Computed values

According to HSE, rhombohedral LaNiO3 (+2.4% uniaxial strain along [1-100]) has a density of states within about 0.2 eV of the Fermi level of 0.205 states/eV per atom, an energy relative to the unstrained cell of 0.226 meV/atom and a uniaxial stress, positive in tension of 2.777 GPa.